1. Zr$_4$B$_3$C (Pm-3m): r²SCAN (remark: doubtful: two programs disagree under PBEsol) 589 nm refractive index 1.990, k at 589 nm 2.548, 193 nm refractive index 1.702